Simulation summary

bare monoclinic HfO2(-111), surface Hf atom (bonded to 6 O, and to F of the adsorbate; 1.4 Å below the adsorbate-free surface's top heavy atom; one of 2 alike) beside intact adsorbed SiF4, coverage 0.76 per nm² by PBEsol ΔSCF on r2SCAN+rVV10 geometries (remark: its lab check passed, but had no case like this; at best metastable, as a reacted form is lower; less sure for a transition metal in a compound) → XPS chemical shift of Hf 4f7/2 from the substrate component 0.22 eV